| Compound | System | Functional | Remark | ¹⁷O C_Q [MHz] | Asymmetry parameter η of the electric field gradient tensor |
|---|---|---|---|---|---|
| low-density amorphous structure of InGaZnO4 at 5.53 grams per cubic centimetre | O atom (bonded to 1 In, 1 Ga and 1 Zn; 3.12 Å from the defect) at interstitial H (charge -1; as a hydroxyl; nearest metals Ga at 2.4 Å, In at 2.6 Å, In at 2.7 Å, Ga at 2.7 Å and Ga at 2.9 Å) | DFT-r2SCAN | such values missed their lab check; a learned potential made the glass; metals trap two of the electrons, and in HSE06 such forms are almost never as stable as charge +1 | -4.79 | 0.88 |